DFT results

With r2SCAN meta-GGA, we obtain for TiFe6Ge6 in P6/mmm a compression modulus of 142 GPa.